DFT results

The (10-14) surface of rhombohedral BiAlO3 (R3c) was studied in DD-RSH-CAM, with the vacuum from r2SCAN, where its EA (DD-RSH-CAM) equals 1.90 eV and its depth of the valence band maximum below the vacuum level from DD-RSH-CAM equals 6.70 eV.